Calculations on Tc2Be17 (space group R-3m) with DFT-r2SCAN yield a formation energy of -0.16 eV/atom.
Calculations on BaBi3F4ITe3 (space group P3m1) with r2SCAN+rVV10 yield a density of 7.29 g/cm³, an energy above competing phases of 245 meV/atom and a cohesive energy of 3.44 eV/atom.
Calculations on BeCaSi (space group P4/nmm) with DFT-r2SCAN yield a calculated band gap of 0.00 eV.
With r2SCAN+U, we obtain for Cs3Fe3O16Os4 (space group P-43m) a shear modulus of 18 GPa and a Young's modulus of 46 GPa.
Calculations on La4N10Ti4Y (space group C2/m) with DFT-r2SCAN yield a formation energy of -1.40 eV/atom.
With r2SCAN+rVV10, we obtain for Cu2Fe2WS5 (space group P-1) a largest atomic moment of 3.24 μB, a magnetisation of 0.01 T, a size of the spin polarisation at Fermi level of 43 % and a lead of parallel spins over the best other order of -327 meV per magnetic atom.
Calculations on Bi3Fe (001) (space group Pnma) with r2SCAN+rVV10 yield a surface energy of 0.31 J/m2.
Calculations on F6K2NaTi (space group Immm) with r2SCAN+U (remark: the magnetic order is undecided) yield a magnetic moment of 0.10 μB/atom.
With r2SCAN+rVV10, we obtain for AsScSe2V (space group P4/nmm) a largest atomic moment of 1.23 μB, a magnetisation of 0.00 T, a size of the spin polarisation at Fermi level of 0.00 % and a lead of parallel spins over the best other order of -69 meV per magnetic atom.
With DFT-r2SCAN, we obtain for ErHfSi2Zn (space group P4/mbm) a formation energy of -0.66 eV/atom.
With r2SCAN+U, we obtain for Fe7IrO12 (space group R3) a calculated band gap of 1.04 eV.
With r2SCAN+U, we obtain for ZnFeO(PO4) (space group C2/c) a density of 4.35 g/cm³ and an energy above competing phases of 28 meV/atom.